Calculated properties

B₃AlP₂Sb₂ (#156); WC; theoretical bandgap 0.0 eV
KLi₆BiO₆ (#166); HSE03; theoretical smallest valence-to-conduction band gap at the same k-point 3.065 eV
BaSr₃Zn₄In₄ (#6); DFT (r2SCAN) (remark: without LO-TO splitting); highest Γ-point phonon frequency 154 cm⁻¹
Mo₂Pd₅Ir (#38), shear strain of +3.38% between the [100] and [001] directions; DFT (PBEsol); average DOS within approximately ±0.2 eV of the Fermi level 0.780 states/eV per atom; strain energy 4.138 meV per atom; tangential stress 2.716 GPa
Cs2HgSnSe4 (I-4); DFT (PBEsol); average electron effective mass 0.28 m₀
V6Mo (R-3); DFT (r2SCAN); lattice parameter a 11.19 Å; lattice constant c 2.628 Å; density 7.017 g/cm^3; mean NN distance 2.546 Å; shortest V nearest-neighbour distance 2.535 Å; longest V bond length in the first coordination shell 3.046 Å
pyrite-type MgSe₂; DD-PBE0; theoretical smallest valence-to-conduction band gap at the same k-point 2.676 eV
ZrTiNi2Ge4 (P4mm), at 10 GPa; DFT-LDA; volume per atom 14 Å3/atom